First-principles data

compound & space group & theory & remark & energy of mixing from FrHO and CsHO in the Cmc21 structure [meV/atom] \\
\hline
monoclinic FrCsH2O2 & Cm & HSE12s & doubtful: it includes the strain energy of another functional's geometry & 1.287 \\